Computed values

GaN, P<sub>N</sub>-F<sub>N</sub> pair, charge state +2, Cs symmetry by PBEsol at r2SCAN's lattice => mean bond length d_P–Ga from the defect P to its 4 nearest Ga atoms (72-atom host supercell, 1×1×1 k-mesh) 2.206 Å, mean bond length d_F–Ga from the defect F to its 4 nearest Ga atoms (72-atom host supercell, 1×1×1 k-mesh) 2.201 Å